Calculated properties

Crystal & Space group & Theory & Calculated band-gap energy [eV] & experiment \\
\hline
cubic CdF$_2$ & - & HSE & 5.18 & band gap 8.0 eV (approximate) \\
Zn-Ti-Ir-Ga compound ZnTiIrGa & F-43m & LDA & 0.35 & - \\